DFT results

CoPd2Se4 (C2/m) was studied in r²SCAN, where its net magnetic moment equals 0.1 μB/atom.

monoclinic rubidium potassium mercury oxide (Rb₂K₆Hg₃O) (#12) was studied in r²SCAN, where its electrons per atom (filled shells, Rb 4p) equals 6.0, its band centre from the Fermi level (filled shells, Rb 4p) equals -13.29 eV, its electrons per atom (filled shells, K 3p) equals 5.9, its band centre from the Fermi level (filled shells, K 3p) equals -15.58 eV, its electrons per atom (filled shells, Hg 5d) equals 10 and its band centre from the Fermi level (filled shells, Hg 5d) equals -7.64 eV.

Within r²SCAN+rVV10, rhombohedral yttrium(III) bromide (#148) is found to have a bulk modulus of 13 GPa.

Within r²SCAN, tetragonal zirconium manganese arsenide (ZrMnAs₂) (#129) is found to have an interband ε2 (0.5 eV) of 37, an interband ε2 (0.75 eV) of 43, an interband ε2 (1 eV) of 40, an interband ε2 (1.25 eV) of 30, an interband ε2 (1.5 eV) of 28 and an interband ε2 (2 eV) of 19.

tetragonal rubidium tetrachlorocadmate (#139) was studied in r²SCAN+rVV10, where its bulk modulus equals 25 GPa.

trigonal ferric arsenate (#152) was studied in r²SCAN+U, where its hole mass (in the ab plane) equals 4.3 m_e.

Mg4Pt7Ga6 (Im-3m) was studied in r²SCAN, where its interband ε2 (3 eV) equals 12 and its interband ε2 (5 eV) equals 6.9.

Within r²SCAN, tetragonal ordered Sr₀.₂Ca₀.₈Au (#123) is found to have a states at the Fermi level per eV per atom of its element (Sr 4d) of 0.86, a states at the Fermi level per eV per atom of its element (Ca 3d) of 0.66 and a states at the Fermi level per eV per atom of its element (Au 5d) of 0.049.